Computed values

breaking of the Ti-O bond in a cluster model of TiO₂, Ti(OH)₂F-OTi(OH)₃, on reaction with H₃PO₄ in the aqueous phase, 3 extra explicit H2O, [etchant] = 1 M, incoming ligand coordinates to the metal first by ωB97M-V/SMD//B3LYP-D4 (remark: this method missed its lab check; the vibrations don't confirm a saddle; includes the metal's uptake of water; the metal may hold too few waters; forms with a further bridge, which can be much lower, were left out) -> third-step (Ti–O bond scission) transition-state electronic energy relative to the reactants at infinite separation -99.1 kJ/mol
the aqueous cleavage of the Si-N bond of Si(NH2)3-NH2 (a cluster model of silicon nitride) by F⁻, 4 further explicit waters, etchant at 1 mol/L, associative path by ωB97M-V/SMD//B3LYP-D4 (remark: this method missed its lab check) -> third-step (Si–N bond scission) transition-state electronic energy relative to the reactants at infinite separation -14.4 kJ/mol, electronic energy of the post-reactive complex measured from the reactants at infinite separation -89.5 kJ/mol